Calculated properties

We ran rev-vdW-DF2 on BH2Cl(ads) → BH2(ads) + Cl(ads) on the Mo(321) surface (remark: this method missed its lab check) and found that its activation barrier relative to the adsorbed reactant is 0.05 eV and its apparent activation energy relative to the gas-phase reactant is -2.62 eV. When the reaction tmm* → CH2C(CH)CH2* + H* on Ru(10-15) (tmm: trimethylenemethane) is calculated with r2SCAN+rVV10//rev-vdW-DF2 (remark: the same calculation in rev-vdW-DF2 missed its lab check), the activation barrier relative to the adsorbed reactant is 0.61 eV.